Calculated properties

Within DFT-LDA, TaRhRu (#194) is found to have a density of states within about 0.2 eV of the Fermi energy of 0.525 states/eV per atom.
Within LAK, TaPd2P2 (#164) (at the lattice parameters of ZrPd2P2) is found to have a density of states within about 0.2 eV of the Fermi energy of 0.492 states/eV per atom.
Within r2SCAN meta-GGA, TiCu2Ga (F-43m) is found to have a density of states within about 0.2 eV of the Fermi energy of 0.485 states/eV per atom, an average band velocity magnitude at EF of 4.041 10⁵ m/s, a polarization-averaged intraband plasma energy of 4.435 eV and a (ρλ)_avg over directions of 11.52 10⁻¹⁶ Ω m².
Within HSE12, YNiSi2 (R-3m) is found to have a density of states within about 0.2 eV of the Fermi energy of 0.226 states/eV per atom and an average band velocity magnitude at EF of 8.333 10⁵ m/s.
Within GGA-PBEsol, MgY2Ag (#225) is found to have a density of states within about 0.2 eV of the Fermi energy of 1.184 states/eV per atom, an average band velocity magnitude at EF of 2.586 10⁵ m/s, a shear modulus (VRH average) of 22.34 GPa, a VRH Young's modulus of 59.24 GPa, a c11 of 73.44 GPa and a c12 of 48.44 GPa.
K2LaRuO6 (#225) was studied in DFT-LDA, where its density of states within about 0.2 eV of the Fermi energy equals 0.420 states/eV per atom.
Within MS2, VCo3Ga2 (P4/mmm) is found to have a density of states within about 0.2 eV of the Fermi energy of 0.598 states/eV per atom.
IrPdNi2Si2 (#99) was studied in vdW-DF3-opt2, where its density of states within about 0.2 eV of the Fermi energy equals 0.354 states/eV per atom.
Within HSE06 hybrid DFT, TiTaAl2 (Cmmm) is found to have a density of states within about 0.2 eV of the Fermi energy of 0.402 states/eV per atom and an average band velocity magnitude at EF of 6.515 10⁵ m/s.
Ir2CuZn (#99) was studied in optB88-vdW, where its density of states within about 0.2 eV of the Fermi energy equals 0.742 states/eV per atom and its average band velocity magnitude at EF equals 3.461 10⁵ m/s.
Hf3ZrCN3 (Pm-3m) (+0.8% biaxial strain in the (110) plane) was studied in rMS-RPBEl, where its density of states within about 0.2 eV of the Fermi energy equals 0.275 states/eV per atom.
Within DFT-LDA, Ir2Ni (#164) is found to have a density of states within about 0.2 eV of the Fermi energy of 1.326 states/eV per atom, an average band velocity magnitude at EF of 3.862 10⁵ m/s and a maximum site-projected spin moment of 0.000 Bohr magnetons.